Computed values

Calculations on HfZr2PtTe8 in P3m1 with r2SCAN+D3(BJ) yield an a of 3.987 angstrom and a c lattice constant of 25.57 angstrom.
Calculations on MgZr3Ti2 in P4/mmm with r2SCAN yield an a of 3.047 angstrom and a c lattice constant of 13.74 angstrom.